We ran DFT (PBEsol) on rutile-type ZnF2 (at p = 8 GPa) and found that its lowest ω_opt(Γ) (< 0 if imaginary) is -62.01 1/cm.